Calculated properties

Calculations on the (113) surface of Sc2RhGa8 (space group P4/mmm) with RPBE yield an adsorption energy of intact N2 (RPBE) of -0.25 eV.

With RPBE, we obtain for a (01-12)-oriented rhombohedral Ti5Zr3N8 surface (space group R-3m, rhombohedral) an adsorption energy of intact N2 (RPBE) of -0.24 eV.

Calculations on a (1 1 1)-oriented cubic Be4MnTi surface (space group F-43m, cubic) with RPBE yield an adsorption energy of intact N2 (RPBE) of -1.68 eV.

With RPBE, we obtain for a (0 0 1)-oriented monoclinic Nb2TiC surface (space group C2/m, monoclinic) an adsorption energy of intact N2 (RPBE) of -3.46 eV.

With RPBE, we obtain for the (01-11) surface of W2Al (space group P-3m1) an adsorption energy of intact N2 (RPBE) of -0.72 eV.

Calculations on a (0001)-oriented rhombohedral Ti5In2N3 surface (space group R-3m, rhombohedral) with RPBE yield an adsorption energy of intact N2 (RPBE) of -1.99 eV.

Calculations on a (0 1 0)-oriented monoclinic Ba4Ge2O surface (space group P21/m, monoclinic) with RPBE yield an adsorption energy of intact N2 (RPBE) of -0.45 eV.

With RPBE, we obtain for a (2 2 1)-oriented orthorhombic Pt3W5 surface (space group Cmmm, orthorhombic) an adsorption energy of intact N2 (RPBE) of -1.05 eV.

Calculations on the (100) surface of Y12Ni6Bi (space group Im-3) with RPBE yield an adsorption energy of intact N2 (RPBE) of -2.40 eV.

Calculations on the (010) surface of Ba2Rh5Sn4 (space group Fmmm) with RPBE yield an adsorption energy of intact N2 (RPBE) of -1.17 eV.

Calculations on the (131) surface of Zr5TiN6 (space group C2/m) with RPBE yield an adsorption energy of intact N2 (RPBE) of -0.28 eV.

With RPBE, we obtain for a (10-14)-oriented rhombohedral Tm2GeTe surface (space group R-3m, rhombohedral) an adsorption energy of intact N2 (RPBE) of -0.22 eV.

Calculations on the (010) surface of ScZr2Ni (space group Cmcm) with RPBE yield an adsorption energy of intact N2 (RPBE) of -2.93 eV.

Calculations on the (10-10) surface of V2AlC MAX phase (space group P63/mmc) with RPBE yield an adsorption energy of intact N2 (RPBE) of -0.37 eV.

Calculations on the (101) surface of HfMoSi (space group Pnma) with RPBE yield an adsorption energy of intact N2 (RPBE) of -1.51 eV.

Calculations on a (1 1 1)-oriented L12 Ni3Co surface (space group Pm-3m, cubic) with RPBE yield an adsorption energy of intact N2 (RPBE) of -0.25 eV.

With RPBE, we obtain for a (1 1 0)-oriented cubic VMn2Ge surface (space group Fm-3m, cubic) an adsorption energy of intact N2 (RPBE) of -1.05 eV.

Calculations on a (1 1 2)-oriented tetragonal Ga5ZnTa2 surface (space group P-4m2, tetragonal) with RPBE yield an adsorption energy of intact N2 (RPBE) of -0.67 eV.

With RPBE, we obtain for the (011) surface of Mn13Fe3 (space group Amm2) an adsorption energy of intact N2 (RPBE) of -0.73 eV.

Calculations on a (1 0 -1)-oriented triclinic Al3Fe3Si2 surface (space group P-1, triclinic) with RPBE yield an adsorption energy of intact N2 (RPBE) of -0.87 eV.

Calculations on the (0001) surface of Fe6CoGe (space group R-3m) with RPBE yield an adsorption energy of intact N2 (RPBE) of -0.11 eV.

With RPBE, we obtain for a (0 0 1)-oriented orthorhombic Sn4FeLa2 surface (space group Amm2, orthorhombic) an adsorption energy of intact N2 (RPBE) of -0.15 eV.

Calculations on the (010) surface of CaZn (space group Cmcm) with RPBE yield an adsorption energy of intact N2 (RPBE) of -0.14 eV.

Calculations on the (111) surface of Zr4Rh7Ge6 (space group Im-3m) with RPBE yield an adsorption energy of intact N2 (RPBE) of -0.34 eV.